* Ge in place of one N atom in the top plane of the N-terminated ε-TaN(10-11) surface, Ge relaxes off the site: RPBE on rescaled rev-vdW-DF2 geometries (remark: the same calculation in rev-vdW-DF2 missed its lab check on pure metals; metastable, as the impurity lies lower away from the site) substitution energy (Ge taken from solid Ge, N returned to gaseous NH3 minus 3/2 H2) 1.05 eV, segregation energy E_seg with respect to the same type of site at a depth of 4.8 Å (negative if this site is favoured) -4.71 eV
* Rh in place of one Ir atom 2.2 Å below the Ir(111) surface: BEEF-vdW on rescaled rev-vdW-DF2 geometries (remark: the same calculation in rev-vdW-DF2 missed its lab check on pure metals) E_f(Rh_Ir) with respect to solid Rh and Ir -0.11 eV, segregation energy E_seg with respect to the same type of site at a depth of 4.4 Å (negative if this site is favoured) -0.04 eV
* single Si antisite atom on the Nb sublattice, 3.3 Å beneath the Si-terminated (10-12) surface of NbSi2: RPBE on rescaled rev-vdW-DF2 geometries (remark: the same calculation in rev-vdW-DF2 missed its lab check on pure metals) E_f(Si_Nb) with respect to solid Si and Nb 3.48 eV, segregation energy E_seg with respect to the same type of site at a depth of 4.1 Å (negative if this site is favoured) -0.48 eV
* H substituting for one Al atom at a depth of 4.9 Å in Al/Sc-terminated Al3Sc(111), H sits at the side of the vacancy, whose formation is included: rev-vdW-DF2 (remark: this method missed its lab check on pure metals) substitution energy (H taken from gaseous ½ H2, Al returned to solid Al) 1.56 eV
* single Mo_Si defect 5.6 Å beneath the Si-terminated ZrSi2(021) surface, axes c < a < b, Mo relaxes off the site: BEEF-vdW on rescaled rev-vdW-DF2 geometries (remark: the same calculation in rev-vdW-DF2 missed its lab check on pure metals) E_f(Mo_Si) with respect to solid Mo and Si 1.95 eV
* In in place of one Rh atom 4.0 Å below the Rh(110) surface: r2SCAN+rVV10 on rescaled rev-vdW-DF2 geometries (remark: the same calculation in rev-vdW-DF2 missed its lab check on pure metals) substitutional incorporation energy (In source: gaseous InH3 minus 3/2 H2, Rh sink: crystalline Rh) -2.55 eV, segregation energy E_seg with respect to the same type of site at a depth of 5.2 Å (negative if this site is favoured) -0.09 eV
* substitutional Ta on one Si site 0.5 Å below the Si-terminated (112) surface of tetragonal MoSi2: rev-vdW-DF2 (remark: this method missed its lab check on pure metals) E_f(Ta_Si) with respect to solid Ta and Si 1.30 eV, segregation energy E_seg with respect to the same type of site at a depth of 4.4 Å (negative if this site is favoured) -0.27 eV
* O substituting for one Ru atom at a depth of 4.6 Å in Ru(10-10), structural relaxation displaces oxygen from the site: r2SCAN+rVV10 on rescaled rev-vdW-DF2 geometries (remark: the same calculation in rev-vdW-DF2 missed its lab check on pure metals) substitution energy of O for Ru (O referenced to gas-phase H2O minus H2, Ru to solid Ru) 3.80 eV
* Al in place of one Si atom 3.1 Å below the Si-terminated C54-TiSi2(111) surface, axes a < b < c: RPBE on rescaled rev-vdW-DF2 geometries (remark: the same calculation in rev-vdW-DF2 missed its lab check on pure metals; the clean surface is partly reconstructed) E_f(Al_Si) with respect to solid Al and Si 0.18 eV, segregation energy E_seg with respect to the same type of site at a depth of 4.4 Å (negative if this site is favoured) -0.10 eV
* Si in place of one Mo atom 2.3 Å below the stepped Mo(321) surface: RPBE on rescaled rev-vdW-DF2 geometries (remark: the same calculation in rev-vdW-DF2 missed its lab check on pure metals) E_f(Si_Mo) with respect to solid Si and Mo -0.35 eV, segregation energy E_seg with respect to the same type of site at a depth of 4.0 Å (negative if this site is favoured) 0.00 eV
* B_Si defect 5.0 Å beneath the Ni/Si-terminated (010) surface of NiSi, indexed with b < a < c: BEEF-vdW on rescaled rev-vdW-DF2 geometries (remark: the same calculation in rev-vdW-DF2 missed its lab check on pure metals) substitutional incorporation energy (B source: gaseous BH3 minus 3/2 H2, Si sink: crystalline Si) 0.31 eV
* P in place of one Si atom 2.7 Å below the Si-terminated IrSi(011) surface, axes b < a < c: rev-vdW-DF2 (remark: this method missed its lab check on pure metals) substitutional incorporation energy (P source: gaseous PH3 minus 3/2 H2, Si sink: crystalline Si) 0.12 eV, segregation energy E_seg with respect to the same type of site at a depth of 4.5 Å (negative if this site is favoured) 0.11 eV